Simulation summary

## P42/mnm MgF2(101) on P21/c ZrO2(110)
r²SCAN+rVV10 with HSE06 band edges results
VBM of MgF2 relative to ZrO2: -2.94 eV
CBM of MgF2 relative to ZrO2: 1.49 eV